Crystal; Symmetry; System; Theory; Remark; Result
Nb3FeCu; Fmmm; -; r2SCAN; -; volume per atom 15.9 Å³ per atom
orthorhombic BaPdAgSb2 (barium palladium silver antimonide); Cmme, no. 67; Bi-on-Sb substitution (4-fold site), 1 in 12; r2SCAN; -; substitution energy E_sub 0.35 eV
Ga7AlP8; Pm; neutral H interstitial, 32-atom cell; PBEsol; doubtful: the moment doesn't fit the electron count, so bands are partly filled on this k-mesh; "M_tot per cell 0.845 μ_B; maximum atom-resolved spin moment 0.046 μ_B"
Mg2Sc2Pd; I4/mmm; -; PBEsol; -; "elastic modulus C33 75.78 GPa; elastic modulus C44 49.16 GPa; polycrystalline Poisson's ratio ν (Hill average) 0.259; polycrystalline longitudinal elastic wave velocity v_l 5.207 km/s; S-wave velocity of the polycrystalline material 2.969 km/s; elastic Debye temperature θ_D 357.6 K"
(100)-oriented monoclinic intermetallic Mg3Rh2Zn4 surface; C2/m, no. 12; 16.6 Å film; HSE12s; -; calculated band gap E_g 0.00 eV
monoclinic TaIrO4 (tantalum iridium oxide); C2/m, no. 12; (100) face, 11.9 Å film; r2SCAN; -; specific surface energy 1.61 J/m2
(11-20)-oriented rhombohedral Br1 Cu1 O2 surface; R-3m, no. 166; 4.7 Å film; PBEsol; -; specific surface energy 0.53 J/m2
(100)-oriented orthorhombic B2 Ga1 P3 surface; Imm2, no. 44; 5.1 Å film; r2SCAN; -; EA 5.67 eV
orthorhombic Cd3 S3 Se1 Zn1; Amm2, no. 38; -; PBE0; -; "calculated widest band gap in the vicinity of the Fermi level 2.454 eV; calculated electronic gap between occupied and empty levels 2.454 eV"
orthorhombic ZrNiB4 (zirconium nickel boride); Cmmm, no. 65; (110) face, 11.2 Å film; r2SCAN; -; specific surface energy 3.19 J/m2
cubic Rb3CrH6 (rubidium chromium hydride); Fm-3m, no. 225; Sr-on-Rb substitution (12-fold site), 1 in 12; DSH; doubtful; M_tot per cell 11 μ_B
orthorhombic B2 Ca1 S4; Cccm, no. 66; Sc-on-Ca substitution, 1 in 6; BEEF-vdW; -; "M_tot per cell 0.999 μ_B; maximum atom-resolved spin moment 0.633 μ_B"
orthorhombic Al2MnWO8 (aluminum manganese tungsten oxide); Cmmm, no. 65; -; HISS; -; calculated band gap E_g 2.59 eV
triclinic Ge2 Si1 Sn2; P1, no. 1; -; HSEsol; doubtful: the average over energy may be far from the value at the Fermi level itself, and can even change the other way; near-Fermi-level density of states (DOS, window half-width ≈ 0.4 eV) 0.029 states/eV per atom
Pt2CuAl; Pmmm; neutral Cu vacancy, 32-atom cell; r2SCAN+SOC; -; near-Fermi-level density of states (DOS, window half-width ≈ 0.4 eV) 0.272 states/eV per atom
RuAl2; I4/mmm; Pb substituting for Ru, 1 in 16; r2SCAN; -; "lattice constant a 3.174 angstrom; lattice parameter c 8.389 angstrom; mean distance between the dopant and its 14 nearest neighbours 2.927 angstrom; lattice volume change on a per-atom basis 2.697 %"